First-principles data

Within r²SCAN+rVV10, a hexagonal WS2(0001)/tetragonal GeO2(110) stack is found to have a separation work of 0.360 J/m^2, a shortest interatomic distance across the interface of 3.02 angstrom and an interfacial dipole of -0.209 eV.
Within r²SCAN+rVV10, a hexagonal Os(10-11)/orthorhombic TiSi(210) stack, fit 2 is found to have a separation work of 5.12 J/m^2, a shortest interatomic distance across the interface of 2.31 angstrom and a V_CPD of 0.857 eV.
an orthorhombic LaBO3(101)/orthorhombic CdP2(010) stack was studied in r²SCAN+rVV10, where its separation work equals 0.701 J/m^2, its shortest interatomic distance across the interface equals 2.27 angstrom and its interfacial dipole equals -1.06 eV.
Within r²SCAN+rVV10, a hexagonal Sr(0001)/hexagonal C(0001) stack is found to have a separation work of 0.965 J/m^2, a shortest interatomic distance across the interface of 2.91 angstrom and a V_CPD of -1.45 eV.